* gaseous MoMeF3, name: trifluoro(methyl)molybdenum: ωB97M-V//ωB97X-D3(BJ) ground-state spin multiplicity (2S + 1) 3
* surface reaction CH$_{3}$C(C)CC(CH$_{3}$)CHO_ads → CH$_{3}$C(C)CC(CH$_{3}$)CO_ads + H_ads on single-crystal Ru(10$\bar{1}$1): r2SCAN+rVV10//rev-vdW-DF2 (remark: not checked against measurements) reaction energy relative to isolated adsorbed species, without coadsorbate interactions -0.56 eV
* monoclinic ZrO2 in P21/c, As on Zr's site: HSE06 nearest-neighbour As–O distance, charge state +1 1.75 Å, off-centre displacement of the As atom at charge +1 0.24 Å, nearest-neighbour As–O distance, charge state -1 1.82 Å, off-centre displacement of the As atom at charge -1 0.42 Å
* intermediate in the aqueous cleavage of the Si-H bond of Si(SiH3)2(OH)-H (a cluster model of silicon) by water, 3 further explicit waters, in pure water, associative path; at this point: adduct: B3LYP-D4/C-PCM length of the Si–H bond to the leaving group 1.567 Å
* amorphous InGaZnO_x (In/Ga/Zn molar ratio 3/1/1), Ga atom (bonded to 4 O; 3.58 Å from the defect) at an O vacancy (charge +2; the missing O was bonded to 2 In and 2 Zn; nearest metals Zn at 2.2 Å, Zn at 2.7 Å, In at 2.9 Å, Ga at 3.1 Å and Ga at 3.1 Å): r²SCAN (remark: such values missed their lab check; a learned potential made the glass) ⁷¹Ga quadrupole coupling constant (C_Q) 8.0 MHz, EFG asymmetry parameter η 0.84
* gas-phase dissociation Bi(NMe2)2⁻ → Bi(NMe2)⁻ + NMe2: ωB97M-V//ωB97X-D3(BJ) (remark: not checked against measurements) ΔE of dissociation at 0 K 1.66 eV
* CuAl2 in I4/mcm, W on Cu's site: RPBE + defect scattering theory (remark: not checked against measurements) isotropic average of the dilute-limit defect resistivity per at.% 17.3 μΩ cm per at.%
* diffusion of the interstitial H along the Σ3 (111)[1-10] symmetric tilt grain boundary in CsCl-type NiAl: RPBE (remark: not checked against measurements) migration barrier E$_{m}$, [1$\bar{1}$0] direction 0.77 eV, migration barrier E$_{m}$, [11$\bar{2}$] direction 0.77 eV, minimum migration barrier over directions, relative to the bulk value 0.27 eV, migration barrier in the easiest direction minus the bulk's, plus the segregation energy -0.33 eV
* bare Co(0001), reaction Ti(NMe2)4 → C8H23N4Ti* + H* (by C-H scission; Ti(NMe2)4 = tetrakis(dimethylamido)titanium), 0.84 nm² cell, gas at 10 Pa: transition-state theory on r2SCAN+rVV10 (remark: this method missed its lab check on sticking probabilities; assumes that the H is carried off; crowded by its periodic images; with estimated vibrations) lg(r$_{net}$ / s⁻¹) per site, competing pathways excluded, T = 150 °C 4.2, lg(r$_{net}$ / s⁻¹) per site, competing pathways excluded, T = 250 °C 4.2, lg(r$_{net}$ / s⁻¹) per site, competing pathways excluded, T = 350 °C 4.1, lg(r$_{net}$ / s⁻¹) per site, competing pathways excluded, T = 450 °C 4.1
* GaN(0001) with 0.75 ML OH and 0.25 ML H$_{2}$O on the top-layer Ga atoms, band of the rock of OH2 bonded to Ga (3 modes per cell), computational cell 1.0 nm² in area: PBEsol (remark: not checked against measurements; the slab has an unscreened polarization field) integrated IR absorption intensity per cell, polarised along the surface normal 10 km/mol
* SiMe3(NMe2) adsorbed on amorphous Si2N2O with 1.7 NH2, 3.4 OH and 3.4 NH per nm², coverage 0.85 per nm², intact: r2SCAN+rVV10 (remark: not checked against measurements; one small patch, and a learned potential made the glass; the surface is metastable, as it has a lower form) adsorption energy E$_{ads}$ (negative = exothermic) -0.81 eV
* gaseous BCl(NH2), name: amidochloroboron: ωB97M-V without VV10//ωB97X-D3(BJ) (remark: not checked against measurements) orientationally averaged static electronic polarizability 6.27 Å^3
* surface reaction PH$_{3}$_ads → PH$_{2}$_ads + H_ads on single-crystal Ir(111): rev-vdW-DF2 (remark: this method missed its lab check; the saddle is mainly another motion than the bond's breaking) transition-state energy relative to the adsorbed reactant 0.29 eV, transition-state energy relative to the gas-phase reactant -1.62 eV
* gas-phase dissociative ionization e⁻ + SiPh → Si⁺ + Ph + 2 e⁻: CCSD(T)//ωB97X-D3(BJ) (remark: not checked against measurements) thermodynamic threshold energy at 0 K 11.65 eV
* gaseous Ni(C2Me2)(CO)3, name: (2-butyne)tricarbonylnickel: B2GP-PLYP-D3(BJ)//ωB97X-D3(BJ) (remark: not checked against measurements; spin-contaminated) adiabatic EA (anion relaxes to weakly associated fragments) -0.02 eV, anion VDE (anion is a weakly bound complex of fragments) 0.99 eV
* Hf$_{0.5}$Zr$_{0.5}$O$_{2}$:Mg (3.12 cat%) in the monoclinic P21/c phase with compensating V_O on 1.56% of sites, epitaxial constraint: polar phase (111), biaxial strain -1%, orientation of lowest energy for this phase, 1 SQS, Zr$_{16}$Hf$_{15}$MgO$_{63}$: r2SCAN+rVV10 (remark: the monoclinic phase is strongly distorted) mass per unit volume 7.712 g/cm3, effective infrared-active mode frequency 294 cm-1
* amorphous HfO$_{2}$ with 6.7 OH per 100 Å² of surface, reaction O-H* + Hf(NMe2)4 → O-Hf(NMe2)3* + HNMe2 (Hf(NMe2)4 = tetrakis(dimethylamido)hafnium) at a full inhibitor layer of butylphosphonic acid (bound by BuPO3H2 + OH* → PC4H10O3* + H2O; 3.3 per nm²), lateral cell area 1.19 nm², under 10 Pa of gas: transition-state theory on rev-vdW-DF2//r2SCAN+rVV10 (remark: not checked against measurements; from a constrained structure, not a true saddle; one patch of a glass that a learned potential made; with estimated vibrations) lg(r$_{net}$ / s⁻¹) per site, competing pathways excluded, T = 150 °C -29.4, lg(r$_{net}$ / s⁻¹) per site, competing pathways excluded, T = 250 °C -25.2, lg(r$_{net}$ / s⁻¹) per site, competing pathways excluded, T = 350 °C -22.3
* La$_{4}$C$_{2}$Cl$_{5}$ in Immm, structure optimized with r2SCAN, axes chosen so that c > b > a: HSE06 + Boltzmann transport with a constant mean free path (remark: not checked against measurements; without dispersion, so weakly bound layers or chains may lie too far apart) orbital MR (B ⊥ I, Bλ = 100 T nm, three-axis average) 0.93 %, orbital MR (B ⊥ I, Bλ = 1000 T nm, three-axis average) 54 %, orbital LMR at B × MFP = 100 T nm (mean of three axes) 0.46 %, orbital LMR at B × MFP = 1000 T nm (mean of three axes) 9.2 %
* NaCl-type scandium monobismuthide, DFT-r2SCAN optimised crystal structure: LAK (remark: without dispersion, so weakly bound layers or chains may lie too far apart) average Fermi velocity 6.85 ×10⁵ m/s
* interstitial Ru atom in a-SiC:H with 42% H, charge state 0, ground-state site in each structural model, averaged over models: r²SCAN (remark: the glass is a bond-switching model) M$_{tot}$ 0 μ_B
* diamond cubic elemental silicon in Fd$\bar{3}$m, substitutional Cl impurity, global-minimum configuration found for each charge state: r²SCAN relaxation volume ΔV$_{rel}$ of the 0 charge state 11.9 Å^3, min. slope of formation energy vs. (001) biaxial tensile strain across orientational variants of the defect, charge 0 -93 meV/%, max. slope of formation energy vs. (001) biaxial tensile strain across orientational variants of the defect, charge 0 -87 meV/%, rate of change of the formation energy with uniaxial-stress tensile strain along [110], q = 0, lowest value over orientations -60 meV/%, strain derivative of the defect formation energy for uniaxial stress along [110] (tensile strain positive), charge state 0, maximum over defect orientations -27 meV/%
* the gas-phase ion-pair formation e⁻ + PtMe2 → PtMe⁻ + CH3⁺ + e⁻: ωB97M-V//ωB97X-D3(BJ) (remark: not checked against measurements) thermodynamic threshold energy at 0 K 11.06 eV
* gaseous CF3CH2I, name: 1,1,1-trifluoro-2-iodoethane: ωB97M-V//ωB97X-D3(BJ) (remark: not checked against measurements) adiabatic electron affinity 1.09 eV
* a-SiC:H (42 at.% H, Si$_{40}$C$_{44}$H$_{60}$), reaction Si-Si + NH3 → Si-NH2 + H-Si of one molecule with one Si-Si bond, for one 2.21 Å bond taken as typical, with Si (coordinated to 3 C and 1 Si, at 88°, 100° and 115° to the bond) displaced from the attacked Si (coordinated to 1 H, 2 C and 1 Si): transition-state theory on r2SCAN+rVV10 (remark: not checked against measurements; the glass is a bond-switching model; other bonds change too; the attacked bond doesn't fully break; no tunnelling or back reaction) log10 prefactor (s⁻¹, incl. ZPE term, 25 °C) 13.3, intrinsic rate constant at 400 °C with the molecule in place at the bond (log10 of the value in s⁻¹) -10.1, lg r at 400 °C (reaction frequency r per bond in s⁻¹, gas uptake equilibrated at 1 bar) -16.6, log10 prefactor (s⁻¹, incl. ZPE term, 400 °C) 12.2, intrinsic rate constant at 900 °C with the molecule in place at the bond (log10 of the value in s⁻¹) -0.9, lg r at 900 °C (reaction frequency r per bond in s⁻¹, gas uptake equilibrated at 1 bar) -7.3